Simulation summary

orthorhombic La₄NiIr₃ (space group Pmm2) by DFT (r2SCAN) => ΔEf -0.66 eV atom⁻¹
rhombohedral Rb₆SnCl₈ (space group R-3) by r2SCAN+rVV10 => ΔEf -2.06 eV atom⁻¹
cubic La₄Pd₁₂Al (space group Im-3m) by DFT (r2SCAN) => ΔEf -0.88 eV atom⁻¹
orthorhombic RhInSn₂ (space group Cmcm) by DFT (r2SCAN) => ΔEf -0.25 eV atom⁻¹
tetragonal Ti₃Pt₄Sb₄ (space group I-42m) by DFT (r2SCAN) => ΔEf -0.88 eV atom⁻¹
Ca4Zn3FeSi8O24 (space group P1) by r2SCAN+U => ΔEf -2.95 eV atom⁻¹
monoclinic KNaMgCl₄ (space group P2₁/m) by r2SCAN+rVV10 => ΔEf -2.17 eV atom⁻¹
CaSc2Pd9 (space group P4/mmm) by DFT (r2SCAN) => ΔEf -0.75 eV atom⁻¹
orthorhombic La₃Cu₂Al₃ (space group Cmcm) by DFT (r2SCAN) => ΔEf -0.36 eV atom⁻¹
cubic Y₁₂Ni₆Bi (space group Im-3) by DFT (r2SCAN) => ΔEf -0.39 eV atom⁻¹
hexagonal SrPt₄Ga₆ (space group P-6m2) by DFT (r2SCAN) => ΔEf -0.77 eV atom⁻¹
tetragonal Sc₄HfCu₅ (space group P4/mmm) by DFT (r2SCAN) => ΔEf -0.23 eV atom⁻¹
orthorhombic Sr₂Ir₃Sb₄ (space group Fmmm) by DFT (r2SCAN) => ΔEf -0.55 eV atom⁻¹
monoclinic C₈H₁₀N₈O₄Zn₂ (space group C2/c) by r2SCAN+rVV10 => ΔEf -0.41 eV atom⁻¹
monoclinic C₇H₆AgN₅ (space group P2₁/c) by r2SCAN+rVV10 => ΔEf 0.07 eV atom⁻¹
NbVW4Mo2 (space group P-4m2) by DFT (r2SCAN) => ΔEf -0.08 eV atom⁻¹
tetragonal LaYMg (space group I4mm) by DFT (r2SCAN) => ΔEf -0.06 eV atom⁻¹
tetragonal Pd₂PtGa (space group P4/mmm) by DFT (r2SCAN) => ΔEf -0.45 eV atom⁻¹
tetragonal Au₂SiTe₄ (space group I-42m) by r2SCAN+rVV10 => ΔEf 0.02 eV atom⁻¹
monoclinic K₃Np(PO₄)₂ (space group P2₁/m) by DFT (r2SCAN) => ΔEf -2.75 eV atom⁻¹
orthorhombic HfCrMn (space group Imma) by DFT (r2SCAN) => ΔEf -0.06 eV atom⁻¹
tetragonal FeCoPd₂P₂ (space group P-4m2) by DFT (r2SCAN) => ΔEf -0.47 eV atom⁻¹
trigonal TiTa₃C₂As₂ (space group P3m1) by DFT (r2SCAN) => ΔEf -0.79 eV atom⁻¹
tetragonal Sr₂Ag₃Sn₄Ge (space group P-4m2) by DFT (r2SCAN) => ΔEf -0.33 eV atom⁻¹
Mg3InSn4 (space group P4/mmm) by DFT (r2SCAN) => ΔEf -0.02 eV atom⁻¹
orthorhombic SrCaZnSi₃ (space group Fmmm) by DFT (r2SCAN) => ΔEf -0.49 eV atom⁻¹
Mn3Si4 (space group I4/mmm) by DFT (r2SCAN) => ΔEf -0.19 eV atom⁻¹
orthorhombic Ti₆Zn₅Al (space group Cmmm) by DFT (r2SCAN) => ΔEf -0.24 eV atom⁻¹
orthorhombic LaIrIn (space group Pnma) by DFT (r2SCAN) => ΔEf -0.78 eV atom⁻¹
monoclinic MgH₂P₂O₇ (space group C2/c) by DFT (r2SCAN) => ΔEf -2.23 eV atom⁻¹
triclinic C₁₄H₁₆N₄O₃ (space group P-1) by r2SCAN+rVV10 => ΔEf -0.24 eV atom⁻¹
rhombohedral RbBe₂PuCl₈ (space group R-3) by r2SCAN+rVV10 => ΔEf -2.06 eV atom⁻¹